formula, symmetry, method, energy below which phonons contribute half of the electrical resistivity at 77 K [meV]
CrB-type ZrAl, -, DFT-r2SCAN, 15
ZrCu5, F-43m, DFT-r2SCAN, 14